Calculated properties

formula	space group	case	method	remark	result
Mg5Zn3O8	P3m1	-	r2SCAN meta-GGA	-	cell parameter a 3.470 Å; lattice parameter c 17.02 Å
CaNi2Cu4	I4/mmm	(101) surface, 7.6 Å film	HISS	-	vacuum work function 4.26 eV
MgYCuP2	P3m1	(11-20) surface, 12.0 Å film	HSE06 hybrid DFT	-	calculated VBM–CBM gap 1.26 eV
Rh2Ga2Ge	P-3m1	Al substituting for Ga, 1 in 12	r2SCAN+SOC	doubtful: it includes the strain energy of another functional's geometry	substitution energy E_sub -0.58 eV
MgYNi2Ga2(11-20)	P-3m1	4.2 Å film	r2SCAN meta-GGA	-	surface energy σ 1.38 J/m^2
lanthanum indate(10-10)	P63/mmc	13.2 Å film	r2SCAN meta-GGA	-	electron affinity χ 3.07 eV
La6Te3SeS2(010)	C2/m	19.3 Å film	vdW-DF	-	vacuum work function 2.38 eV
La2Ni2GeAs	P-6m2	-	optB86b-vdW	-	near-Fermi-level density of states (DOS, window half-width ≈ 0.4 eV) 0.716 states/eV per atom